Simulation summary

[DFT (r2SCAN)] Ta5Mn4Rh in P4/mmm: magnetisation μ0M = 0.062 T, spin polarisation at the Fermi level = -11 %
[r2SCAN+U] LaNiPoO6 in C2: magnetisation μ0M = 0.093 T
[DFT (r2SCAN)] UTcS3 in Pnma: magnetisation μ0M = 0.13 T, spin polarisation at the Fermi level = 100 %
[r2SCAN+U+rVV10] MgMnI4 in R-3m: magnetisation μ0M = 0.28 T
[DFT (r2SCAN)] ZrFe4As2 in P4_2/mnm: magnetisation μ0M = 1.16 T, spin polarisation at the Fermi level = -52 %
[DFT (r2SCAN)] Ba3SrAg in Cm: magnetisation μ0M = 0.014 T, spin polarisation at the Fermi level = -1 %
[DFT (r2SCAN)] Ta3Fe2Ru in P4/mmm: magnetisation μ0M = 0.34 T, spin polarisation at the Fermi level = 60 %
[r2SCAN+rVV10] Np2H2Br3Cl in P3m1: magnetisation μ0M = 0.25 T
[r2SCAN+rVV10] BaScAs in P4/nmm: magnetisation μ0M = 0.099 T, spin polarisation at the Fermi level = 16 %
[r2SCAN+U] SrMnTi(PO4)3 in Cc: magnetisation μ0M = 0.20 T
[DFT (r2SCAN)] CoNi4Cu in P4/mmm: magnetisation μ0M = 0.80 T, spin polarisation at the Fermi level = -74 %
[r2SCAN+rVV10] Cs3Mg2PuCl9 in P-3m1: magnetisation μ0M = 0.16 T
[r2SCAN+U] Rb2CuClF3 in Aea2: magnetisation μ0M = 0.081 T
[r2SCAN+U] Ba6ZnCo5Si6O24 in P1: magnetisation μ0M = 0.056 T
[r2SCAN+U] BiCo4O8 in C2/m: magnetisation μ0M = 0.077 T
[r2SCAN+rVV10] C18H12Br5Fe2N6S6 in R3: magnetisation μ0M = 0.080 T
[DFT (r2SCAN)] LiEu2(CN2)Br3 in Fd-3m: magnetisation μ0M = 0.86 T
[r2SCAN+rVV10] C30H30Gd2N2O16 in P-1: magnetisation μ0M = 0.21 T
[r2SCAN+rVV10] KNa2GdBr6 in R3: magnetisation μ0M = 0.25 T
[DFT (r2SCAN)] Ag3Cr2O8 in Cmce: magnetisation μ0M = 0.063 T, spin polarisation at the Fermi level = -54 %
[DFT (r2SCAN)] Hf6Co5Cu in Immm: magnetisation μ0M = 0.25 T, spin polarisation at the Fermi level = 42 %
[r2SCAN+rVV10] TlUH2Cl8 in P-1: magnetisation μ0M = 0.035 T
[r2SCAN+U] Li2MnVF6 in R3: magnetisation μ0M = 0.21 T
[r2SCAN+U] ScVSbO6 in C2/c: magnetisation μ0M = 0.11 T